DFT results

rubidium thallium iodide (Rb$_3$TlI$_4$) [R$\bar{3}$m] by r²SCAN+rVV10 → formation energy from the elements -1.46 eV atom⁻¹
RhVOF$_4$ [P1] by r²SCAN+U (remark: the magnetic order is undecided) → net spin moment 0.29 μB/atom
Pd$_6$Bi intermetallic [R$\bar{3}$m] by DFT-r2SCAN → formation energy from the elements -0.13 eV atom⁻¹
Sb$_4$As$_2$Te$_3$ [P$\bar{1}$] by r²SCAN+rVV10 → net spin moment 0.00 μB/atom
bismuth copper oxide (Bi$_2$Cu$_2$O$_5$) [P4$_2$/m] by r²SCAN+rVV10 → calculated minimum direct band gap 1.03 eV
lanthanum cobalt antimonide (La$_2$CoSb$_3$) [Ibca] by r²SCAN+rVV10 → formation energy from the elements -0.96 eV atom⁻¹
Mn2TlAs2 [I4/mmm] by a learned potential, on a structure that the potential relaxed and DFT didn't → volume of the MLFF-optimized structure without DFT optimization 21.94 Å^3/atom, ΔE$_f$ with both energy and relaxation from an ML potential instead of DFT -0.146 eV atom⁻¹, ML-potential decomposition energy (negative if stable, structure relaxed by the potential and not by DFT) 137 meV atom⁻¹
ScRuN [P42/mmc] by DFT-r2SCAN → net spin moment 0.00 μB/atom
Ce2Fe6Be11 [R-3m] by DFT-r2SCAN → G-modulus 72 GPa, Young's modulus E 176 GPa
HfNiH3 [Cmcm] by DFT-r2SCAN → calculated bandgap 0.00 eV
S (sulfur) [C2] by a fit to the RPA's screening (on r²SCAN's bands) → range-separation parameter μ 1.19 Å⁻¹
lutetium zinc oxide (Lu$_2$ZnO$_4$) [Imm2] by DFT-r2SCAN → volume 12.4 Å^3/atom
indium ruthenium oxide (In$_2$RuO$_5$) [P$\bar{3}$c1] by DFT-r2SCAN → volume 11.6 Å^3/atom
CuZn2GaS4 [P2221], no spin by r²SCAN+rVV10 → formation energy from the elements -0.84 eV atom⁻¹
HgZn$_3$Se$_3$S [R3m] by DFT-r2SCAN → compression modulus 64 GPa
Be$_4$SiN$_4$ [Pmm2], (0 1 0) slab by DFT-r2SCAN → IP 5.08 eV
CaZnUO5 [P-1] by r²SCAN+rVV10 → formation energy from the elements -2.96 eV atom⁻¹
Ba$_2$Si$_5$N$_8$ [Pmn2$_1$] by DFT-HSE06 → calculated minimum direct band gap 4.13 eV [experiment: optical gap 4.0 eV (reflection spectrum)]
magnesium bismuth arsenide (Mg$_6$Bi$_3$As) [R$\bar{3}$] by DFT-r2SCAN → net spin moment 0.00 μB/atom
indium tin oxide (In$_2$SnO$_4$) [P42$_1$2] by r²SCAN+rVV10 → formation energy from the elements -1.65 eV atom⁻¹
zinc tin phosphide (Zn$_3$Sn$_3$P$_4$) [P$\bar{4}$m2] by r²SCAN+rVV10 → crystallographic density D$_x$ 5.12 g/cm³, energy above the convex hull of competing phases 44 meV atom⁻¹, cohesive energy 3.14 eV atom⁻¹, electronic density of states at the Fermi level N(E$_F$) 0.09 per eV per atom
magnesium niobium oxide (MgNb$_2$O$_4$) [Pbcm] by DFT-r2SCAN → net spin moment 0.00 μB/atom
tin niobium oxide (SnNb$_2$O$_5$) [P2/c] by r²SCAN+rVV10 (remark: the magnetic order is undecided) → net spin moment 0.00 μB/atom
Fe2SiN3 [Cmc21] by DFT-r2SCAN → crystallographic density D$_x$ 4.75 g/cm³, energy above the convex hull of competing phases 62 meV atom⁻¹, cohesive energy 5.25 eV atom⁻¹, electronic density of states at the Fermi level N(E$_F$) 0.23 per eV per atom
LiCa4La6V6O26 [P-3] by DFT-r2SCAN → calculated bandgap 0.00 eV
ZnGeSiO5 [R3] by DFT-r2SCAN → crystallographic density D$_x$ 4.55 g/cm³, energy above the convex hull of competing phases 104 meV atom⁻¹, cohesive energy 5.16 eV atom⁻¹
NiGaSbS$_4$ [P$\bar{4}$2m] by r²SCAN+rVV10 → volume 23.5 Å^3/atom
PdCrSe3 [P3] by r²SCAN+rVV10 → volume 20.1 Å^3/atom
YFeAsO6 [P42/mmc] by r²SCAN+U+rVV10 → volume 11.6 Å^3/atom
Cu3Fe8GeO16 [P-4m2] by r²SCAN+U (remark: the magnetic order is undecided) → net spin moment 0.04 μB/atom
barium indium tin antimonide (BaIn$_2$Sn$_2$Sb$_2$) [R$\bar{3}$m] by r²SCAN+rVV10 → net spin moment 0.00 μB/atom
iron titanium nitride (FeTi$_3$N$_2$) [P6$_3$/mmc], double counting: following, bands: pbesol, kelvin: 600 by PBEsol+DMFT at 600 K, paramagnetic → gap in the paramagnetic DMFT spectral function 0.0 eV